## hexagonal MnNBr [#187], pressure: 3 GPa
DFT (LDA) results
remark: not the ground state
largest atomic spin magnetic moment: 4.649 μ_B